Computed values

When ZnIn14Ga (space group Cmmm, #65) is calculated with r2SCAN, the perceptual lightness L* is 96, the color coordinate a* is 0.00, the b* is 0.00 and the C* is 0.00.